reaction Ru(cyclo[CCHCHCHCHCH])(chd)* → Ru(chd)* + cyclo[CCHCHCHCHCH]* on Al/Ru-terminated RuAl(110), chd: 1,3-cyclohexadiene by harmonic transition-state theory on RPBE//rev-vdW-DF2 → log10 k_b (s⁻¹ per site, unit coverages) at 300 °C 4.6
breakdown of Co(CO)₂ already adsorbed on cobalt (0001) into Co(CO)* and CO* by harmonic transition-state theory on r2SCAN+rVV10//rev-vdW-DF2 (remark: the same calculation in rev-vdW-DF2 missed its lab check on barriers; a ligand is bound by another atom than usual) → log10 k_b (s⁻¹ per site, unit coverages) at 300 °C 12.2